Computed values

At the DFT-r2SCAN level, the (01-12) surface of Co2Sn3Te3 (R-3) (ending in Te over Sn3Te2, from the bulk band edges) shows a valence band maximum below the vacuum level of 4.74 eV. At the DFT-HSE06 level, the (101) surface of Cu2InBSe4 (I-4) (ending in Se over B, from the bulk band edges) shows a valence band maximum below the vacuum level of 5.80 eV. According to DFT-HSE06, the (110) facet of Y3VO7 (C222_1, orthorhombic) (outermost layer O, subsurface 2 O, from the bulk band edges) has a valence band maximum below the vacuum level of 7.37 eV. At the DFT-HSE06 level, the (11-1) facet of C4H6DyFO6 (C2/m, monoclinic) (outermost layer half a layer of H4O2, subsurface H, from the bulk band edges) (remark: 4f levels left out) shows a valence band maximum below the vacuum level of 7.99 eV. According to DFT-HSE06, the (001) facet of BiSbS3 (Pnma, orthorhombic) (outermost layer S, subsurface Sb, from the bulk band edges) has a valence band maximum below the vacuum level of 6.03 eV. At the DFT-r2SCAN level, the (10-10) facet of barium tetragermanate (P321, trigonal) (outermost layer O, subsurface O and BaGe2O, from the bulk band edges) shows a valence band maximum below the vacuum level of 8.33 eV. At the DFT-HSE06 level, the (001) surface of Ba2ZnO2F2 (I4/mmm) (ending in F over Ba, from the bulk band edges) shows a valence band maximum below the vacuum level of 2.94 eV. According to DFT-HSE06, the (110) facet of In2SbP (I-42d, tetragonal) (outermost layer In, subsurface SbP, from the bulk band edges) has a valence band maximum below the vacuum level of 5.11 eV. According to r2SCAN+rVV10, the (112) facet of cristobalite-like germanium diselenide (I-42d, tetragonal) (outermost layer 1.5 Se (out of 2 Se), subsurface Ge, from the bulk band edges) has a valence band maximum below the vacuum level of 6.16 eV. According to DFT-HSE06, the (001) facet of Ag3Hg2In3Te8 (P-4, tetragonal) (outermost layer half a layer of Hg, subsurface 2 Te, from the bulk band edges) has a valence band maximum below the vacuum level of 5.12 eV. At the DFT-HSE06 level, the (100) facet of double perovskite strontium copper tellurate (outermost layer 2 O, subsurface Sr2CuTeO2, from the bulk band edges) shows a valence band maximum below the vacuum level of 7.29 eV. At the r2SCAN+U level, the (010) facet of manganese metavanadate (C2/c, monoclinic) (outermost layer 2 O, subsurface MnV2, from the bulk band edges) shows a valence band maximum below the vacuum level of 7.39 eV. At the DFT-HSE06 level, the (101) surface of Cu3PSe4 (I-42m) (ending in half a plane of Cu over Se and Cu, from the bulk band edges) shows a valence band maximum below the vacuum level of 5.07 eV. According to DFT-HSE06, the (010) facet of MgSeO3·2H2O (P2_1/c, monoclinic) (outermost layer H (out of OH), subsurface H, O (out of MgSeOH), O, O, MgSeH (out of MgSeOH), O, O (out of OH) and H, from the bulk band edges) has a valence band maximum below the vacuum level of 7.98 eV. At the r2SCAN+rVV10 level, the (001) facet of K3Os(SO2)(CN)4·H2O (P-1, triclinic) (outermost layer H (out of NH), subsurface H, O, 2 K, 2 N, O, 2 C, N (out of NH) and S, from the bulk band edges) shows a valence band maximum below the vacuum level of 4.92 eV. According to DFT-r2SCAN, the (10-12) surface of BiHfSbO6 (P-31c) (ending in 2 O over O, from the bulk band edges) has a valence band maximum below the vacuum level of 6.62 eV. At the DFT-HSE06 level, the (010) facet of MgZn2S3 (Imm2, orthorhombic) (outermost layer ZnS, subsurface MgS, from the bulk band edges) shows a valence band maximum below the vacuum level of 7.13 eV. At the r2SCAN+rVV10 level, the (001) facet of rubidium tetrathiomolybdate (Pnma, orthorhombic) (outermost layer Rb, subsurface 2 S, from the bulk band edges) shows a valence band maximum below the vacuum level of 5.17 eV. According to r2SCAN+U+rVV10, the (001) facet of CoMoTeO6 (P2_12_12, orthorhombic) (outermost layer 2 O, subsurface Mo, from the bulk band edges) has a valence band maximum below the vacuum level of 7.58 eV. At the DFT-r2SCAN level, the (001) facet of MnAlSi (I4mm, tetragonal) (outermost layer Al, subsurface Mn, from the bulk band edges) shows a valence band maximum below the vacuum level of 3.57 eV. According to DFT-r2SCAN, the (100) facet of Y3Au3Sb4 (I-43d, cubic) (outermost layer 2 Sb, subsurface Y2Au2, from the bulk band edges) has a valence band maximum below the vacuum level of 4.70 eV. According to DFT-r2SCAN, the (101) facet of Sr2Fe2OSe2F2 (I4/mmm, tetragonal) (outermost layer Sr, subsurface F, from the bulk band edges) has a valence band maximum below the vacuum level of 2.58 eV. At the DFT-r2SCAN level, the (10-14) surface of NaLuS2 (R-3m) (ending in S over NaLu, from the bulk band edges) shows a valence band maximum below the vacuum level of 5.42 eV. According to DFT-r2SCAN, the (110) facet of Cu2CdSiTe2S2 (C2, monoclinic) (outermost layer half a layer of Cd, subsurface S, from the bulk band edges) has a valence band maximum below the vacuum level of 5.10 eV. At the r2SCAN+rVV10 level, the (011) facet of C6H4CuN5 (P-1, triclinic) (outermost layer half a layer of H, subsurface H, from the bulk band edges) shows a valence band maximum below the vacuum level of 4.12 eV. According to DFT-HSE06, the (110) facet of spinel Y2CdS4 (Fd-3m, cubic) (outermost layer half a layer of Y, subsurface S, from the bulk band edges) has a valence band maximum below the vacuum level of 5.94 eV. According to DFT-HSE06, the (001) facet of ZrP2S8 (P-4n2, tetragonal) (outermost layer S, subsurface half a layer of S, P and S, from the bulk band edges) has a valence band maximum below the vacuum level of 6.67 eV. At the DFT-r2SCAN level, the (001) facet of BaPr2MnS5 (I4/mcm, tetragonal) (outermost layer half a layer of BaMn, subsurface 2 S, from the bulk band edges) (remark: 4f levels left out) shows a valence band maximum below the vacuum level of 3.58 eV. At the DFT-r2SCAN level, the (001) facet of cesium fluorosulfate (P2_1/c, monoclinic) (outermost layer OF, subsurface 2 O, from the bulk band edges) shows a valence band maximum below the vacuum level of 7.19 eV. At the DFT-HSE06 level, the (010) facet of Mg4Se3S (Pmn2_1, orthorhombic) (outermost layer Mg2SeS, subsurface Mg2Se2, from the bulk band edges) shows a valence band maximum below the vacuum level of 6.91 eV. At the r2SCAN+U level, the (11-1) facet of manganese(II) metaphosphate (C2/c, monoclinic) (outermost layer O (out of P2O2), subsurface P (out of PO), O (out of MnO), O, O and 2 O, from the bulk band edges) shows a valence band maximum below the vacuum level of 8.16 eV. According to DFT-HSE06, the (102) facet of Au2InAlTe4 (I-4, tetragonal) (outermost layer Te, subsurface Au2InAlTe3, from the bulk band edges) has a valence band maximum below the vacuum level of 5.21 eV.